Computed values

formula; symmetry; case; method; remark; result
C54 TiSi2; -; point defect Ge_{Ti}; PBEsol; not checked against measurements; "P_min, lowest principal value of the elastic dipole tensor Pij (P > 0 for expansion) 0.1 eV; P2, elastic dipole tensor eigenvalue with P1 ≤ P2 ≤ P3 (positive for expansion) 3.2 eV; elastic dipole tensor, max. principal value (> 0 for expansion) 13.4 eV"
hexagonal GaN; -; V_{N}-Ca_{Ga} associate, total magnetic moment 0 μB for q = +2 and 1 μB for q = +1; r2SCAN; such energies were too low in their lab check; "Eem for electron capture at q = +2 (vertical, if radiative) 1.19 eV; vertical optical ionization energy, hole to the valence band, initial charge state +2 1.17 eV"
dissociation of SiOC(CF3)(CHC(CF3)(O))* into hfac* and Si* on Ru(0001); -; hfac: hexafluoroacetylacetonate; rev-vdW-DF2; not checked against measurements; ΔE of reaction with adsorbates at infinite separation -0.02 eV
gas-phase reaction P(NEt2)3 → PH(NEt2)2 + EtN=CHMe; -; -; transition-state theory on PBE0-D3(BJ); not checked against measurements; "log10(k∞/s⁻¹) at 200 °C -13.8; log10(k∞/s⁻¹) at 300 °C -9.0; log10(k∞/s⁻¹) at 400 °C -5.6"
Si(100)-(2×1), with one NH2 and one H on each dimer, and every NH2 on the same side of the row; -; etch step (*Si)2(*SiH)Si(NH2) + HF(g) + H2O(g) → (*Si)2SiF(NH2) + *SiH2 + H2O(g) (HF breaking the Si-Si dimer bond, with H2O as the proton's relay), 1.18 nm² cell; RPBE//r²SCAN+rVV10; r2SCAN+rVV10 missed its lab check on barriers; "intrinsic activation barrier (referenced to the adsorbed reactants) 2.10 eV; transition-state energy relative to the separated reactants 1.51 eV; transition-state energy relative to the adsorbed products 2.43 eV"
transfer of one N(CH3)2 ligand from adsorbed Al(N(CH3)2)2Br to the Al/Sc-terminated Al3Sc(111) surface to leave adsorbed Al(N(CH3)2)Br; -; -; RPBE//rev-vdW-DF2; -; "activation barrier relative to the adsorbed reactant 0.71 eV; Ea,app (from the gas-phase reactant) 0.14 eV"
gas-phase abstraction Ru(cymene)(chd) + H → Ru(cyclo[C(C(CH3)2)CHCHC(CH3)CHCH])(chd) + H2; -; chd: 1,3-cyclohexadiene, cymene: p-cymene; r²SCAN-D4//ωB97X-D3(BJ); the same calculation in ωB97M-V missed its lab check on activation energies; activation enthalpy ΔH‡ at 298 K for the doublet pathway from isolated reactants -14.6 kJ/mol
InGaZnO4 quenched into the amorphous state at 3 K ps⁻¹; -; "O atom (bonded to 2 In, 1 Ga and 1 Zn; 2.86 Å from the defect) at interstitial H (charge -1; as H on metal; nearest metals In at 1.9 Å, In at 2.0 Å, Ga at 2.7 Å, Ga at 2.8 Å and Zn at 3.0 Å)"; r2SCAN; "not checked against measurements; a learned potential made the glass; usually not the lowest form at this charge; without the cell's charged background, about 0.2 eV higher per unit of positive charge; with the core hole its sign may differ"; "initial-state ΔBE(O 1s) vs. the O mean in the defect-free film -0.16 eV; initial-state O 1s core-level binding energy shift relative to the same atom in the defect-free structure -0.22 eV"
interstitial Cl in amorphous In-Ga-Zn oxide (In:Ga:Zn = 1:1:2); -; at a site where it rests at charge -1 as a chloride ion, with Cl bonded to Zn at 2.25 Å, Zn at 2.37 Å, Zn at 2.55 Å, Fermi level at the conduction band minimum, against ½Cl2; DD-PBE0; "a learned potential made the glass; not checked against measurements; one site in one model"; formation energy in charge state -1 -1.14 eV
fluorinated α-Al2O3(0001), θ(F) = 10.2 nm⁻²; -; reaction AlH* + F* + H2(g) → AlH2* + HF(g) at a top Al atom (originally bonded to 3 F and 3 O), 1.37 nm² cell of a rebuilt version of the surface; ωB97M-V//r²SCAN+rVV10; "not checked against measurements; a state may be metastable; the starting site has a lower form; the surface has many rebuilt forms, and lower ones may exist"; ligand-uptake reaction energy 2.75 eV
reaction AlH(CH3)2(g) + Si2Cl6(g) → Al(SiCl3)(CH3)2(g) + SiHCl3(g); -; -; CCSD(T)//ωB97X-D3(BJ); not checked against measurements; ΔH_rxn at 298 K -19.0 kJ/mol
deposition of solid Rh from Rh(CH2CHCH2)(CO)2 vapor and 1/4 equiv of gaseous O2 with 5/6 CH3CHCH2 and 5/2 CO as gaseous byproducts; -; -; optB88-vdW//rev-vdW-DF2; this method missed its lab check, putting depositions too far uphill; "electronic energy change of the reaction, ΔE 0.28 eV; free energy change of the reaction at 200 °C, 1 bar of each gas -1.26 eV; free energy change of the reaction at 300 °C, 1 bar of each gas -1.55 eV; free energy change of the reaction at 400 °C, 1 bar of each gas -1.84 eV"
the gas-phase dissociative ionization e⁻ + MoOCl(OH) → MoOCl + OH⁺ + 2 e⁻; -; -; B2GP-PLYP-D3(BJ)//ωB97X-D3(BJ); not checked against measurements; 0 K thermochemical threshold energy 17.52 eV
gaseous RuOBr2; -; name: dibromooxoruthenium; ωB97X-D3(BJ); a ground state's spin is unsure; "interatomic distance d(Ru-O) 1.588 Å; Ru–Br distance (center to ligand) 2.328 Å; θ(Br–Ru–Br) 111 degrees; Br–Ru–O angle 125 degrees"
reaction Al(C2H5)2(dmap)* → Al(C2H5)2* + dmap* on Al/Ni-terminated NiAl(110); -; dmap: 1-dimethylamino-2-propoxide; rev-vdW-DF2; this method puts whole depositions too far uphill; ΔE of reaction with adsorbates at infinite separation 0.48 eV
e + VO2 → O + VO+ + 2e (dissociative ionization, gas phase); -; -; B2GP-PLYP-D3(BJ)//ωB97X-D3(BJ); not checked against measurements; 0 K thermochemical threshold energy 12.97 eV
gaseous HfC14H33NO4, the monomer of Hf2(dmap)2(OiPr)6; -; from the crystal with space group P-1, 2 formula units per primitive cell, hypothetical packing copied from the Zr analogue, an ordered model of a disordered crystal; rev-vdW-DF2; -; μ 1.93 D
Pt; Fm-3m, No. 225; free-standing [100] nanowire (d = 0.44 nm), periodic cell containing 4 atoms; PBEsol; not checked against measurements; "energy per atom relative to the bulk crystal at 0 K 2.306 eV per atom; energy relative to bulk, normalised to the nominal surface area (T = 0 K) 2.72 J/m2"
B1-phase GaN with Mg occupying 4.17% and Nb occupying 2.08% of cation sites; -; cell and ions relaxed to zero stress, single Ga45Mg2NbN48 SQS cell; r²SCAN+rVV10; -; "ECN of N 5.9; mean bond distance of N to its bonded neighbours 2.108 Å"
clean Mo(110); -; "reaction MoO2Cl2 → MoO2Cl* + Cl* at a full inhibitor layer of ethanethiol (bound by EtSH → C2H5S* + ½ H2; 5.9 per nm²), less one molecule per cell,, 1.54 nm² of surface per supercell"; optB88-vdW//r²SCAN+rVV10; not checked against measurements; reaction energy from the separated reactants to the adsorbed products -3.37 eV
the gas-phase dissociative ionization e⁻ + MoO2Cl2(NMe3) → MoOCl2(NMe3)⁺ + O + 2 e⁻; -; -; PBE0-D3(BJ)//ωB97X-D3(BJ); not checked against measurements; 0 K thermochemical threshold energy 12.37 eV
4H-type CaGeO3; -; cell relaxed at zero pressure; HSE06 on r²SCAN+rVV10 geometries; "not checked against measurements; the 4H hexagonal cell's phonons weren't tested"; energy relative to perovskite 211.4 meV per formula unit
one Ag atom on free-standing graphene with a divacancy whose 4 rim atoms each carry one H; -; -; rev-vdW-DF2 on r²SCAN+rVV10 geometries; not checked against measurements; out-of-plane migration barrier through the layer from the landing site 2.42 eV
clean AlN(10-10) surface with an adsorbed Sb_2 cluster; -; lowest-energy structure lying parallel to the surface; r²SCAN+rVV10; -; "min. d(Sb–Sb), intracluster 2.93 Å; shortest distance to a surface N atom 2.20 Å; Bader charge transfer from the cluster to the support (positive when the cluster loses electrons) -0.25 e; cluster net spin magnetic moment from Hirshfeld analysis 0.0 μB; cluster–substrate binding energy excluding the relaxation of the detached cluster (positive = bound) 3.97 eV"